First-principles data

Task: estimate the DFT (r2SCAN) result for Zn5Nd2Ge3 in Amm2, #38.
Answer: density 7.35 g/cm³ and states at Fermi level 0.326 per eV per atom

Q: What does DFT-PBEsol give for WV2Ta3C in Fd-3m, #227?
A: The density is 13.92 g/cm³, the energy above competing phases is 35 meV/atom and the states at Fermi level is 0.89 per eV per atom.

Q: What does DFT (r2SCAN) give for RuOs in Pmma?
A: The density is 17.60 g/cm³, the energy above competing phases is -1 meV/atom, the cohesive energy is 7.22 eV/atom and the states at Fermi level is 0.62 per eV per atom.

Q: What does DFT (r2SCAN) give for WSi2N4 in P-6m2, #187?
A: The density is 6.22 g/cm³, the energy above competing phases is 5 meV/atom and the cohesive energy is 6.31 eV/atom.

Task: estimate the DFT-PBEsol result for MoZr2N2 in I4/mmm, #139.
Answer: density 8.08 g/cm³, energy above competing phases 20 meV/atom and states at Fermi level 0.32 per eV per atom

Q: What does DFT-PBEsol give for GaNa6H8 in Fm-3m, #225?
A: The density is 1.74 g/cm³, the energy above competing phases is 98 meV/atom and the states at Fermi level is 0.15 per eV per atom.

Task: estimate the r2SCAN+rVV10 result for Th3As2Se in Immm, #71.
Answer: density 9.62 g/cm³, energy above competing phases 0 meV/atom, cohesive energy 6.31 eV/atom and states at Fermi level 0.61 per eV per atom

Task: estimate the DFT (r2SCAN) result for InAu2Ag4NbTi2 in P4/mmm, #123.
Answer: density 10.57 g/cm³, energy above competing phases 67 meV/atom and states at Fermi level 0.61 per eV per atom

Q: What does r2SCAN+rVV10 give for B3AsSe2 in P6_3mc, #186?
A: The density is 4.78 g/cm³ and the cohesive energy is 4.71 eV/atom.

Task: estimate the DFT (r2SCAN) result for GaPtMn in F-43m, #216.
Answer: density 10.01 g/cm³, energy above competing phases 107 meV/atom, cohesive energy 4.47 eV/atom and states at Fermi level 0.43 per eV per atom

Q: What does r2SCAN+rVV10 give for Ru3Ti3AsP2 in P-62m, #189?
A: The density is 7.67 g/cm³, the energy above competing phases is 32 meV/atom, the cohesive energy is 5.99 eV/atom and the states at Fermi level is 0.71 per eV per atom.

Q: What does r2SCAN+rVV10 give for PaSr2P3 in C2/c, #15?
A: The density is 5.23 g/cm³, the energy above competing phases is 38 meV/atom and the cohesive energy is 4.97 eV/atom.

Q: What does DFT (r2SCAN) give for Co5Pt in R-3m?
A: The density is 11.66 g/cm³, the energy above competing phases is 42 meV/atom, the cohesive energy is 4.92 eV/atom and the states at Fermi level is 0.83 per eV per atom.

Q: What does DFT (r2SCAN) give for Nb4Ca3NaN8 in R-3m, #166?
A: The density is 5.43 g/cm³, the energy above competing phases is 10 meV/atom, the cohesive energy is 5.75 eV/atom and the states at Fermi level is 0.33 per eV per atom.

Task: estimate the DFT (r2SCAN) result for Al2Hg2Sb2TeSe in Cmm2, #35.
Answer: density 6.08 g/cm³, energy above competing phases 119 meV/atom and cohesive energy 2.50 eV/atom

Q: What does r2SCAN+rVV10 give for Sn17Te7S24Cl20 in P1, #1?
A: The density is 3.75 g/cm³, the energy above competing phases is 28 meV/atom and the cohesive energy is 3.28 eV/atom.

Task: estimate the hybrid DFT (HSE06) result for GeSi8C9 in I-4m2, #119.
Answer: density 3.58 g/cm³ and energy above competing phases 46 meV/atom

Q: What does DFT (r2SCAN) give for Ba4Lu4HfO12 in P-3?
A: The density is 8.12 g/cm³, the energy above competing phases is -11 meV/atom and the cohesive energy is 6.68 eV/atom.

Q: What does r2SCAN+rVV10 give for AlIn4LiSe3S5 in R3m, #160?
A: The density is 4.73 g/cm³, the energy above competing phases is 67 meV/atom and the cohesive energy is 3.69 eV/atom.

Q: What does DFT (r2SCAN) give for ZnBe2N2 in Cmc21?
A: The density is 3.12 g/cm³, the energy above competing phases is 121 meV/atom and the cohesive energy is 4.43 eV/atom.

Q: What does DFT (r2SCAN) give for CuAu-ordered AlCuSe2?
A: The density is 4.78 g/cm³, the energy above competing phases is 12 meV/atom and the cohesive energy is 3.88 eV/atom.
Measurements on AlCuSe2 (chalcopyrite, I-42d) find a density of 4.7 g/cm³.

Q: What does DFT (r2SCAN) give for Tc2AcLaO10 in P-4m2, #115?
A: The density is 4.80 g/cm³, the energy above competing phases is 28 meV/atom and the cohesive energy is 5.76 eV/atom.

Q: What does DFT (r2SCAN) give for GaFe5 in Cmmm, #65?
A: The density is 7.99 g/cm³, the energy above competing phases is 23 meV/atom, the cohesive energy is 4.43 eV/atom and the states at Fermi level is 0.52 per eV per atom.

Task: estimate the DFT (r2SCAN) result for Nb3N4 in Pm-3m, #221.
Answer: density 7.04 g/cm³, energy above competing phases 139 meV/atom, cohesive energy 6.56 eV/atom and states at Fermi level 0.24 per eV per atom

Q: What does DFT (r2SCAN) give for Zr5N4 in I4/m, #87?
A: The density is 7.02 g/cm³, the energy above competing phases is 5 meV/atom, the cohesive energy is 7.05 eV/atom and the states at Fermi level is 0.52 per eV per atom.

Task: estimate the DFT (r2SCAN) result for calcite LuBO3.
Answer: density 6.89 g/cm³, energy above competing phases 13 meV/atom and cohesive energy 7.13 eV/atom
As measured, LuBO3 (phase not stated) has a density of 6.9 g/cm³.

Task: estimate the r2SCAN+rVV10 result for MgGeAs2 in I-42d.
Answer: density 4.20 g/cm³, energy above competing phases 13 meV/atom and cohesive energy 3.35 eV/atom

Task: estimate the DFT (r2SCAN) result for rutile NbO2 in P4_2/mnm, #136.
Answer: density 5.87 g/cm³, energy above competing phases 50 meV/atom, cohesive energy 6.76 eV/atom and states at Fermi level 0.48 per eV per atom
Measurements on it find a density of 5.9 g/cm³ (rutile type). Measurements on NbO2 (tetragonal, I41/a) find a cohesive energy of 6.9272 eV per atom (0 K).

Task: estimate the DFT-PBEsol result for Sc3C4 in I4/m.
Answer: density 3.68 g/cm³, energy above competing phases 25 meV/atom and states at Fermi level 0.32 per eV per atom

Task: estimate the DFT (r2SCAN) result for HfAlCN in P3m1.
Answer: density 8.01 g/cm³, energy above competing phases 237 meV/atom and cohesive energy 6.71 eV/atom

Task: estimate the DFT (r2SCAN) result for AlYF6 in Fm-3m, #225.
Answer: density 3.04 g/cm³, energy above competing phases 43 meV/atom and cohesive energy 5.76 eV/atom

Task: estimate the r2SCAN+U result for TiNbO4 in C2/m.
Answer: density 5.10 g/cm³ and energy above competing phases 29 meV/atom